When a lone Co adatom on the Ru-alloyed Cu(111) surface, with Ru in 25% of top-layer sites is calculated with PBEsol (remark: the added element's arrangement is assumed), the nearest-neighbour distance to Ru at the preferred adsorption site is 2.19 angstrom, the height h at the preferred adsorption site, above the top atom of the clean surface is 1.77 angstrom, the Bader partial charge at the energetically preferred site is 0.20 e and the magnitude of the adatom's Hirshfeld magnetic moment (spin only) at the lowest-energy site is 2.10 μ_B.
When a Bi adatom on bare RuAl(110) is calculated with rev-vdW-DF2, the nearest-neighbour distance to Ru at the preferred adsorption site is 2.67 angstrom, the height h at the preferred adsorption site, above the top atom of the clean surface is 2.20 angstrom, the Bader partial charge at the energetically preferred site is 0.14 e and the magnitude of the adatom's Hirshfeld magnetic moment (spin only) at the lowest-energy site is 0.00 μ_B.
We ran PBEsol on a lone Ni adatom on stepped Ru(0001) at the B step (triangular microfacet) and found that its nearest-neighbor Ru distance at the step foot is 2.38 angstrom, its q_Bader at the step foot is -0.01 e and its magnitude of the Hirshfeld spin moment at the step's foot is 0.00 μ_B.